r²SCAN run on Y6Ir5Zn (space group #71) finished: real relative permittivity (n² − k²) at 633 nm = -6.4, imaginary dielectric function ε_2(633 nm) = 9.6
r²SCAN run on RhPt6Ag (space group #123) finished: real relative permittivity (n² − k²) at 633 nm = -21, imaginary dielectric function ε_2(633 nm) = 25
r²SCAN run on CaAg2Ga (space group #62) finished: real relative permittivity (n² − k²) at 633 nm = -5.9, imaginary dielectric function ε_2(633 nm) = 20
r²SCAN run on Ca2Rh2In (space group #15) finished: real relative permittivity (n² − k²) at 633 nm = -0.46, imaginary dielectric function ε_2(633 nm) = 20
r²SCAN+rVV10 run on PtIn6Bi2 (space group P-62m) finished: real relative permittivity (n² − k²) at 633 nm = -18, imaginary dielectric function ε_2(633 nm) = 31
r²SCAN run on Hf2PtCu (space group #11) finished: real relative permittivity (n² − k²) at 633 nm = -3.3, imaginary dielectric function ε_2(633 nm) = 20
r²SCAN run on Hf6ON (space group #163) finished: real relative permittivity (n² − k²) at 633 nm = 5.5, imaginary dielectric function ε_2(633 nm) = 17
r²SCAN+rVV10 run on La6GeP2S3 (space group C2/m) finished: real relative permittivity (n² − k²) at 633 nm = 4.2, imaginary dielectric function ε_2(633 nm) = 4.3
r²SCAN run on YRuAl (space group #57) finished: real relative permittivity (n² − k²) at 633 nm = -0.90, imaginary dielectric function ε_2(633 nm) = 20
r²SCAN run on ErNi3Al9 (space group R32) finished: real relative permittivity (n² − k²) at 633 nm = 11, imaginary dielectric function ε_2(633 nm) = 21
r²SCAN run on Rh5IrZn6 (space group #65) finished: real relative permittivity (n² − k²) at 633 nm = -1.3, imaginary dielectric function ε_2(633 nm) = 9.9
r²SCAN run on RbCu4P2 (space group #166) finished: real relative permittivity (n² − k²) at 633 nm = 9.2, imaginary dielectric function ε_2(633 nm) = 6.7
r²SCAN run on Ti5Sn2N3 (space group #166) finished: real relative permittivity (n² − k²) at 633 nm = -2.8, imaginary dielectric function ε_2(633 nm) = 19
r²SCAN run on MgNiGa (space group Imma) finished: real relative permittivity (n² − k²) at 633 nm = -7.4, imaginary dielectric function ε_2(633 nm) = 17
r²SCAN run on Ba3YB24 (space group #123) finished: real relative permittivity (n² − k²) at 633 nm = 7.8, imaginary dielectric function ε_2(633 nm) = 1.2
r²SCAN run on RuPdAl2 (space group #123) finished: real relative permittivity (n² − k²) at 633 nm = 1.6, imaginary dielectric function ε_2(633 nm) = 21